Simulation summary

crystal & space group & case & method & remark & result & experiment \\
\hline
Sb$_2$Se$_2$Te & R-3m, no. 166 & substitutional Pt on the Sb site, 1 in every 26 substituted & DFT-r2SCAN & - & computed largest energy gap near the Fermi level 0.248 eV; computed HOMO-LUMO gap 0.000 eV & - \\
Sc2CdSe4 & I41/amd & Mn substituting for Sc, 1 in 8 & DFT-r2SCAN & - & computed largest energy gap near the Fermi level 0.282 eV; computed HOMO-LUMO gap 0.000 eV & - \\
SrTe$_2$ & Pnma, no. 62 & substitutional Se on the Te site (8-fold site), 6.25% Se doping & DFT-HSE06 & - & computed largest energy gap near the Fermi level 0.849 eV; computed HOMO-LUMO gap 0.849 eV & - \\
YLaO$_3$ & R-3, no. 148 & substitutional Zr on the Y site, 1 in every 6 substituted & DFT-HSE06 & - & computed largest energy gap near the Fermi level 4.890 eV; computed HOMO-LUMO gap 0.126 eV; net magnetic moment of the simulation cell (spin only) 1 Bohr magnetons; maximum spin magnetic moment on a single atom 0.135 Bohr magnetons & - \\
CaLi$_2$Br$_4$ & C2/m, no. 12 & substitutional S on the Br site (3-fold site), 1 in every 20 substituted & DFT-HSE06 & - & computed largest energy gap near the Fermi level 3.293 eV; computed HOMO-LUMO gap 2.394 eV; net magnetic moment of the simulation cell (spin only) 1 Bohr magnetons; maximum spin magnetic moment on a single atom 0.654 Bohr magnetons & - \\
Zn$_2$Hg$_4$Se$_3$Te$_3$ & Pm, no. 6 & - & B3PW91 & - & computed largest energy gap near the Fermi level 0.201 eV; computed HOMO-LUMO gap 0.201 eV & - \\
Ta$_2$O$_5$ & Pmmn, no. 59 & - & DD-RSH-CAM & - & computed largest energy gap near the Fermi level 4.997 eV; computed HOMO-LUMO gap 4.997 eV & Ta2O5 (phase not stated): band gap 4.0 eV (n-type) \\
SrSc2O4 & Fd-3m & - & DFT-HSE06 & - & computed largest energy gap near the Fermi level 5.328 eV; computed HOMO-LUMO gap 5.328 eV & - \\
InSiTe$_3$ & P-31m, no. 162 & substitutional Gd on the In site, 1 in every 6 substituted & MS1 & - & computed largest energy gap near the Fermi level 0.524 eV; computed HOMO-LUMO gap 0.524 eV & - \\
AlIn$_3$N$_4$ & Pc, no. 7 & substitutional C on the N site (site 4 of 4), 1 in every 16 substituted & DFT-PBEsol & doubtful: the moment doesn't fit the electron count, so bands are partly filled on this k-mesh & computed largest energy gap near the Fermi level 0.270 eV; computed HOMO-LUMO gap 0.000 eV & - \\
Zn$_3$HgCd$_4$Se$_8$ & P3m1, no. 156 & substitutional S on the Se site (site 4 of 8), 1 in every 24 substituted & DFT-HSE06 & - & computed largest energy gap near the Fermi level 1.118 eV; computed HOMO-LUMO gap 1.118 eV & - \\
1T-HfSe$_2$ & P-3m1, no. 164 & substitutional Sb on the Hf site, 1 in every 9 substituted & MVS & - & computed largest energy gap near the Fermi level 0.952 eV; computed HOMO-LUMO gap 0.000 eV & undoped HfSe2 (P-3m1): band gap 1.13 eV \\
Ga$_8$Te$_3$Se$_4$S & Pm, no. 6 & neutral Te monovacancy (site 1 of 3), 32-atom supercell & DFT (LDA) & - & computed largest energy gap near the Fermi level 0.242 eV; computed HOMO-LUMO gap 0.242 eV & - \\
MgMnO2 & P21/m & neutral Mn-on-Mg antisite (site 2 of 2), 32-atom cell & DFT-HSE06 & - & computed largest energy gap near the Fermi level 3.152 eV; computed HOMO-LUMO gap 3.152 eV; net magnetic moment of the simulation cell (spin only) 5 Bohr magnetons; maximum spin magnetic moment on a single atom 4.523 Bohr magnetons & - \\
calcite-type FeBO$_3$ & - & - & GW (G0W0@r²SCAN) & - & computed largest energy gap near the Fermi level 3.494 eV; computed HOMO-LUMO gap 3.494 eV & - \\
NaLa2TaO6 & R3 & F substituting for O (site 1 of 2), 1 in 24 & DFT-HSE06 & - & computed largest energy gap near the Fermi level 4.324 eV; computed HOMO-LUMO gap 1.526 eV; net magnetic moment of the simulation cell (spin only) 1 Bohr magnetons; maximum spin magnetic moment on a single atom 0.350 Bohr magnetons & - \\